Calculated properties

Formula, Space group, Method, Reflectivity at 450 nm [%], Reflectivity at 550 nm [%], Reflectivity at 633 nm [%], Reflectivity at 650 nm [%]
Ca-Ir-Ga-Al compound CaIrGa3Al, Pmma, DFT-r2SCAN, 59, 58, 55, 53
La-Pd-Cu compound LaPd2Cu3, P6/mmm, DFT-r2SCAN, 53, 58, 57, 58